formula & space group & theory & semilocal ionisation energy [eV] & semilocal electron affinity [eV] \\
\hline
Ca2HfO4 (1 1 1) surface & Pbam, orthorhombic & DFT-r2SCAN & 5.25 & 0.87 \\